Simulation summary

Calculations on the reaction RuO4 → RuO4 (which only trades O with the surface, and is left with no bond to it) on a-SiO₂ (F coverage: 4.1 nm⁻²) (1.45 nm² supercell, gas pressure 10 Pa) with transition-state theory on rev-vdW-DF2//r2SCAN+rVV10 (remark: this method missed its lab check on sticking probabilities; a product has no bond to the surface, and might desorb; one patch of a glass that a learned potential made; other bonds change too; the slab has a lower form; with estimated vibrations) yield a log10 of the net rate per site in s⁻¹, ignoring competing reactions (150 °C) of -23.2, a log10 of the net rate per site in s⁻¹, ignoring competing reactions (250 °C) of -18.8, a log10 of the net rate per site in s⁻¹, ignoring competing reactions (350 °C) of -15.8 and a log10 of the net rate per site in s⁻¹, ignoring competing reactions (450 °C) of -13.6.